DFT results

| Crystal | Symmetry | Theory | Volume per atom [Å3/atom] |
|---|---|---|---|
| rhombohedral YMgO2F | No. 160 | r2SCAN meta-GGA | 13.0 |